Computed values

transition-state theory on rev-vdW-DF2//r2SCAN+rVV10 run on amorphous SiO2 with 4.1×10¹⁴ OH/cm², reaction O-H* + MoOF4 → O-MoOF3* + HF at a full inhibitor layer of (dimethylamino)trimethylsilane (bound by SiMe3(NMe2) + H* → SiC3H9* + C2H7N; 2.8 per nm²), less one molecule per cell,, 1.45 nm² surface unit cell, gas-phase pressure of 10 Pa (remark: not checked against measurements; one patch of a glass that a learned potential made; the slab has a lower form; with estimated vibrations) finished: log10 of the site-normalized net reaction rate in s⁻¹ at 250 °C, with competing channels neglected = -3.0, log10 of the site-normalized net reaction rate in s⁻¹ at 400 °C, with competing channels neglected = -2.3, log10 of the site-normalized net reaction rate in s⁻¹ at 550 °C, with competing channels neglected = -1.9
transition-state theory on optB88-vdW//r2SCAN+rVV10 run on bare W(110) slab, reaction Ru(tmm)(CO)3 → Ru(tmm)(CO)2* + CO* (Ru(tmm)(CO)3 = tricarbonyl(trimethylenemethane)ruthenium) at a full inhibitor layer of butanethiol (bound by BuSH → C4H9* + S* + ½ H2; 2.7 per nm²), 1.48 nm² surface unit cell, gas-phase pressure of 10 Pa (remark: not checked against measurements; the inhibitors move aside, over an unknown barrier; the product can fall back, so it assumes a further step that takes 1 s; with estimated vibrations) finished: log10 of the site-normalized net reaction rate in s⁻¹ at 150 °C, with competing channels neglected = -2.6, log10 of the site-normalized net reaction rate in s⁻¹ at 250 °C, with competing channels neglected = -5.2, log10 of the site-normalized net reaction rate in s⁻¹ at 350 °C, with competing channels neglected = -7.1
transition-state theory on optB88-vdW//r2SCAN+rVV10 run on clean TiN(100) surface, reaction Mo(NMe2)4 → C8H23MoN4* + H* (by C-H scission, on the surface's metal atoms; Mo(NMe2)4 = tetrakis(dimethylamido)molybdenum) at a full inhibitor layer of butanethiol (bound by BuSH → C4H9S* + ½ H2; 5.6 per nm²), less one molecule per cell,, 1.78 nm² surface unit cell, gas-phase pressure of 10 Pa (remark: not checked against measurements; from a constrained structure, not a true saddle; its electronic state is in doubt; the final products' energy is unknown; the inhibitors move aside, over an unknown barrier; the reference layer relaxed to a lower form; with estimated vibrations) finished: log10 of the site-normalized net reaction rate in s⁻¹ at 150 °C, with competing channels neglected = -43.8, log10 of the site-normalized net reaction rate in s⁻¹ at 250 °C, with competing channels neglected = -36.7, log10 of the site-normalized net reaction rate in s⁻¹ at 350 °C, with competing channels neglected = -31.9
transition-state theory on r2SCAN+rVV10 run on amorphous Al2O3 with 7.2×10¹⁴ OH/cm², reaction O-H* + AlMe2(OiPr) → O-AlMe2* + iPrOH (AlMe2(OiPr) = isopropoxodimethylaluminium) at a full inhibitor layer of aniline (bound by aniline + OH* → C6H6N* + H2O; 4.5 per nm²), less one molecule per cell,, 1.11 nm² surface unit cell, gas-phase pressure of 10 Pa (remark: not checked against measurements; an unconfirmed saddle; one patch of a glass that a learned potential made; the slab has a lower form; with estimated vibrations) finished: log10 of the site-normalized net reaction rate in s⁻¹ at 150 °C, with competing channels neglected = -3.5, log10 of the site-normalized net reaction rate in s⁻¹ at 250 °C, with competing channels neglected = -3.9, log10 of the site-normalized net reaction rate in s⁻¹ at 350 °C, with competing channels neglected = -4.2
transition-state theory on optB88-vdW//r2SCAN+rVV10 run on amorphous TiO2 with 4.1×10¹⁴ OH/cm², reaction HfCp2Cl2 → Hf(C5H5)2Cl* + Cl* (HfCp2Cl2 = dichlorobis(cyclopentadienyl)hafnium), 1.46 nm² surface unit cell, gas-phase pressure of 10 Pa (remark: r2SCAN+rVV10 missed its lab check on sticking probabilities; one patch of a glass that a learned potential made; the product can fall back, so it assumes a further step that takes 1 s) finished: log10 of the site-normalized net reaction rate in s⁻¹ at 150 °C, with competing channels neglected = 1.0, log10 of the site-normalized net reaction rate in s⁻¹ at 250 °C, with competing channels neglected = -0.9, log10 of the site-normalized net reaction rate in s⁻¹ at 350 °C, with competing channels neglected = -3.2, log10 of the site-normalized net reaction rate in s⁻¹ at 450 °C, with competing channels neglected = -4.8
transition-state theory on optB88-vdW//r2SCAN+rVV10 run on bare Ru(0001) slab, reaction HfCp(NMe2)3 → C11H22HfN3* + H* (by C-H scission; HfCp(NMe2)3 = (cyclopentadienyl)tris(dimethylamido)hafnium) at a full inhibitor layer of trimethylamine (bound by NMe3 → C3H8N* + ½ H2; 3.2 per nm²), less one molecule per cell,, 1.57 nm² surface unit cell, gas-phase pressure of 10 Pa (remark: not checked against measurements; assumes that the H is carried off; with estimated vibrations) finished: log10 of the site-normalized net reaction rate in s⁻¹ at 150 °C, with competing channels neglected = 0.9, log10 of the site-normalized net reaction rate in s⁻¹ at 250 °C, with competing channels neglected = -0.6, log10 of the site-normalized net reaction rate in s⁻¹ at 350 °C, with competing channels neglected = -1.6
transition-state theory on optB88-vdW//r2SCAN+rVV10 run on β-Si3N4(0001) surface with OH and NH densities of 6.0 and 6.0 nm⁻², respectively, reaction [C4H12NSi]* + Ru(tmm)(CO)3 → [C4H12NSi]Ru(tmm)(CO)2* + CO (Ru(tmm)(CO)3 = tricarbonyl(trimethylenemethane)ruthenium) at a full inhibitor layer of bis(dimethylamino)dimethylsilane (bound by SiMe2(NMe2)2 + H* → SiC4H12N* + C2H7N; 2.0 per nm²), 1.50 nm² surface unit cell, gas-phase pressure of 10 Pa (remark: not checked against measurements; an unconfirmed saddle; the slab has a lower form; with estimated vibrations) finished: log10 of the site-normalized net reaction rate in s⁻¹ at 150 °C, with competing channels neglected = -16.1, log10 of the site-normalized net reaction rate in s⁻¹ at 250 °C, with competing channels neglected = -13.2, log10 of the site-normalized net reaction rate in s⁻¹ at 350 °C, with competing channels neglected = -11.2
transition-state theory on HSE06-D3(BJ)//r2SCAN+rVV10 run on amorphous HfO2 with 6.7 OH per nm², reaction O-[C3H9Si]* + Hf(NEtMe)4 → O-Hf(NEtMe)3* + [C3H9Si]NEtMe (Hf(NEtMe)4 = tetrakis(ethylmethylamido)hafnium) at a full inhibitor layer of (dimethylamino)trimethylsilane (bound by SiMe3(NMe2) + H* → SiC3H9* + C2H7N; 2.5 per nm²), less one molecule per cell,, 1.19 nm² cell, gas at 10 Pa (remark: not checked against measurements; crowded by its periodic images; one patch of a glass that a learned potential made; other bonds change too; with estimated vibrations) finished: log10 of the site-normalized net reaction rate in s⁻¹ at 150 °C, with competing channels neglected = -11.0, log10 of the site-normalized net reaction rate in s⁻¹ at 250 °C, with competing channels neglected = -10.5, log10 of the site-normalized net reaction rate in s⁻¹ at 350 °C, with competing channels neglected = -10.2
transition-state theory on rev-vdW-DF2//r2SCAN+rVV10 run on Cu2O(100) with 5.6 bridging OH per 100 Å² (model for the native oxide on copper), reaction [C2H5O]* + HfCl4 → Cl* + [C2H5O]HfCl3 at a full inhibitor layer of ethanol (bound by EtOH + OH* → C2H5O* + H2O; 5.6 per nm²), 1.43 nm² surface unit cell, gas-phase pressure of 10 Pa (remark: not checked against measurements; a higher saddle may lie on the way; an unconfirmed saddle; other bonds change too; the separated products may be too high; with estimated vibrations) finished: log10 of the site-normalized net reaction rate in s⁻¹ at 150 °C, with competing channels neglected = -9.1, log10 of the site-normalized net reaction rate in s⁻¹ at 250 °C, with competing channels neglected = -7.4, log10 of the site-normalized net reaction rate in s⁻¹ at 350 °C, with competing channels neglected = -6.2